With r2SCAN+rVV10, we obtain for the reaction O-H* + MoOCl4 → O-MoOCl3* + HCl at a full inhibitor layer of acetic acid (bound by AcOH + OH* → C2H3O2* + H2O; 3.4 per nm²) on a-SiO2 (4.1 OH/nm²) (1.45 nm² cell) (remark: an unconfirmed saddle; one patch of a glass that a learned potential made; the slab has a lower form) a H–Cl distance of the forming or breaking bond in the activated complex of 1.48 Å, a Mo–O distance of the forming or breaking bond in the activated complex of 2.12 Å, an O–H distance of the forming or breaking bond in the activated complex of 1.31 Å and a Mo–Cl distance of the forming or breaking bond in the activated complex of 2.70 Å. With r2SCAN+rVV10, we obtain for the reaction [C5H5N]H* + HfCl4 → [C5H5N]HfCl3* + HCl at a full inhibitor layer of pyridine (bound by pyridine + H* → C5H6N*; 1.4 per nm²) on a-TiO2 (4.1 OH/nm²) (1.46 nm² cell) (remark: an unconfirmed saddle; one patch of a glass that a learned potential made; the reference layer relaxed to a lower form) a H–Cl distance of the forming or breaking bond in the activated complex of 1.40 Å, a Hf–N distance of the forming or breaking bond in the activated complex of 2.56 Å, a N–H distance of the forming or breaking bond in the activated complex of 1.61 Å and a Hf–Cl distance of the forming or breaking bond in the activated complex of 2.77 Å. With r2SCAN+rVV10, we obtain for the reaction O-H* + HfCl4 → O-HfCl3* + HCl at a full inhibitor layer of butanethiol (bound by BuSH + OH* → C4H9S* + H2O; 3.1 per nm²), less one molecule per cell, on amorphous Ta2O5 with 4.7 OH per nm² (1.27 nm² cell) (remark: an unconfirmed saddle; one patch of a glass that a learned potential made; the slab has a lower form) a H–Cl distance of the forming or breaking bond in the activated complex of 1.40 Å, a Hf–O distance of the forming or breaking bond in the activated complex of 2.05 Å, an O–H distance of the forming or breaking bond in the activated complex of 1.46 Å and a Hf–Cl distance of the forming or breaking bond in the activated complex of 2.75 Å. With r2SCAN+rVV10, we obtain for the reaction O-H* + MoO2Cl2 → O-MoO2Cl* + HCl at a full inhibitor layer of tris(dimethylamino)(methyl)silane (bound by SiMe(NMe2)3 + H* → SiC5H15N2* + C2H7N; 1.8 per nm²) on a-Al2O3 (7.2 OH/nm²) (1.11 nm² cell) (remark: one patch of a glass that a learned potential made; other bonds change too; the slab has a lower form) a H–Cl distance of the forming or breaking bond in the activated complex of 1.45 Å, a Mo–O distance of the forming or breaking bond in the activated complex of 1.92 Å, an O–H distance of the forming or breaking bond in the activated complex of 1.34 Å and a Mo–Cl distance of the forming or breaking bond in the activated complex of 2.82 Å. Calculations on the reaction O-H* + MoO2Cl2 → O-MoO2Cl* + HCl at a full inhibitor layer of ethanol (bound by EtOH + OH* → C2H5O* + H2O; 3.4 per nm²) on OH-terminated a-WO3 (4.1 OH/nm²) as a model for tungsten native oxide (1.46 nm² cell) with r2SCAN+rVV10 (remark: one patch of a glass that a learned potential made) yield a H–Cl distance of the forming or breaking bond in the activated complex of 1.65 Å, a reacting Mo-O distance at the transition state (shorter of two) of 1.95 Å, a longer reacting Mo-O distance at the transition state of 3.02 Å, an O–H distance of the forming or breaking bond in the activated complex of 1.13 Å and a Mo–Cl distance of the forming or breaking bond in the activated complex of 3.15 Å.